First-principles data

Q: What does EAM (force field) give for tetragonal Ta₄Co₅ [I4/mmm]?
A: The arithmetic mean of the Voigt and Reuss shear moduli is 68.61 GPa, the Young's modulus (Voigt–Reuss–Hill average) is 185.4 GPa, the stiffness matrix element C11 is 315.1 GPa, the stiffness matrix element C12 is 104.5 GPa, the stiffness matrix element C13 is 194.2 GPa and the stiffness matrix element C33 is 256.9 GPa.

Q: What does r2SCAN meta-GGA give for antimony on the tellurium site (Sb_Te) (site 2 of 2) in rhombohedral ordered Ba₀.₅Sr₀.₅Te [R3m] (1/14 substitution)?
A: The unit cell dimension a is 4.757 Å, the length of lattice vector c is 25.08 Å, the average distance from the dopant site to its 6 nearest neighbors is 3.490 Å and the ΔV/V (per-atom volumes) is 0.245 %.

Task: estimate the HSE06 hybrid DFT result for the (110) surface of tetragonal CuSnSb₂ [I-42d] (slab thickness = 10.9 Å) (remark: doubtful: it includes the strain energy of another functional's geometry).
Answer: E_surf 0.48 J/m2

Task: estimate the r2SCAN meta-GGA result for monoclinic LuS₂ [C2/m].
Answer: bulk modulus 81 GPa

Q: What does HSE06 hybrid DFT give for the (110) surface of CoPt [I41/amd] (9.2 Å film)?
A: The theoretical electronic band gap is 0.00 eV.
In experiments on bulk CoPt (P4/mmm), the band gap is 0 eV (metallic, no gap).

Q: What does HSE06 hybrid DFT give for orthorhombic YTa₂N₄ [Cmcm]?
A: The DOS within ~0.4 eV of EF is 0.105 states/eV per atom.

Task: estimate the r2SCAN+rVV10 result for Ir substituting for Hg in HgO [P3221] (16.7% Ir).
Answer: ΔV/V (per-atom volumes) -9.595 %

Task: estimate the vdW-DF-C09 result for rhombohedral Ta₅WTiC₇ [R3m] (remark: doubtful: it includes the strain energy of another functional's geometry).
Answer: enthalpy of formation -0.67 eV atom⁻¹

Task: estimate the GGA-PBEsol result for the (100) surface of monoclinic AuSn₄Sb₂ [C2/m] (slab thickness = 5.9 Å).
Answer: DOS within ~0.2 eV of EF 0.235 states/eV per atom

Task: estimate the DFT-LDA result for the (110) surface of monoclinic Sr₅N₂Se₂ [C2/m] (slab thickness = 9.2 Å).
Answer: theoretical electronic band gap 0.66 eV

Q: What does SOGGA give for the (110) surface of tetragonal TiCo₂Al₂ [I4mm] (slab thickness = 11.9 Å)?
A: The work function φ is 4.49 eV.

Q: What does GGA-PBEsol give for the (11-20) surface of trigonal SrMgIrO₆ [P312] (slab thickness = 10.4 Å)?
A: The E_surf is 0.56 J/m2.